reaction Ru(PhEt)(chd)* + O* → Ru(cyclo[CH2CHCHCHCHCH])(PhEt)* + OH* on Ru(0001) precovered with 5.0 O per nm², 1.59 nm² cell, PhEt: ethylbenzene, chd: 1,3-cyclohexadiene / r2SCAN+rVV10//rev-vdW-DF2 (remark: the same calculation in rev-vdW-DF2 missed its lab check on clean surfaces' barriers) / activation barrier from the separately adsorbed reactants 2.23 eV